Crystal & Space group & System & Theory & Remark & Result \\
\hline
rhombohedral TlK$_{2}$AsF$_{6}$ & R3, no. 146 & - & DFT-PBEsol & without LO-TO splitting & top optical phonon 505 cm-1 \\
trigonal Bi$_{2}$CeLi$_{3}$ & P-3m1, no. 164 & +1.5% biaxial strain in (10-10), no Poisson relaxation & r2SCAN+SOC & - & largest spin moment on one atom 1.020 μB; largest orbital moment on one atom, in size 0.229 μB \\
rhombohedral InKC$_{2}$O$_{6}$ & R-3, no. 148 & -0.8% biaxial strain parallel to (0001) & DFT-PBEsol & - & volume 13 Å³/atom \\
rhombohedral Sc$_{2}$SSe$_{2}$ & R-3m, no. 166 & - & rVV10 & without LO-TO splitting & top optical phonon 296 cm-1 \\